Calculated properties

Crystal & Space group & Functional & Near-Fermi-level density of states (DOS, window half-width ≈ 0.2 eV) [states/eV per atom] \\
\hline
Cu₂Mg₃Rh & P4/mmm, #123 & DFT (r2SCAN) & 0.317 \\